First-principles data

zinc-blende BN, Hᵢ–S_N complex, charge +1, spin 1/2, about Cs symmetry, nucleus: B with 3 N at 1.52 to 1.54 Å and 1 S at 1.78 Å, 2.57 Å from the atom with the most spin by r2SCAN on HSE06 geometries (remark: this charge is never the stable one) => ¹¹B nuclear quadrupole coupling eQV_zz/h 0.94 MHz, spin-up minus spin-down electron count in the atom's Voronoi cell 0.030 electrons